DFT results

[PBEsol ΔSCF on r2SCAN+rVV10 geometries] amorphous SiO₂ with a surface OH density of 4.1 nm⁻², O atom (in C8H20HfO4; bonded to C and Hf, and to Si of the surface) of reacted Hf(OEt)4 (split into C6H15HfO3 (on O) and C2H5O (on Si)), at a coverage of 0.34/nm² (remark: not checked against measurements; one small patch, and a learned potential made the glass; the surface is metastable, as it has a lower form; other products may be lower): core-level O 1s binding-energy shift (relative to O bonded to C and Hf in gaseous Hf(OEt)4, a mean over 4 such atoms) = 1.61 eV
[r2SCAN ΔSCF] In-Ga-Zn oxide (amorphous, 10:1:1 metal atomic ratio), O atom (neighbours In at 2.07 Å (which has 5 O), In at 2.12 Å (6 O), In at 2.13 Å (6 O); 2.69 Å from the defect) at interstitial H (charge -1; as H on metal; nearest metals In at 1.8 Å, Ga at 2.3 Å, In at 2.9 Å, In at 2.9 Å and In at 3.7 Å) (remark: not checked against measurements; a learned potential made the glass; usually not the lowest form at this charge; without the cell's charged background, about 0.2 eV higher per unit of positive charge): core-level O 1s binding-energy shift (relative to its element's mean in the defect-free film) = -0.39 eV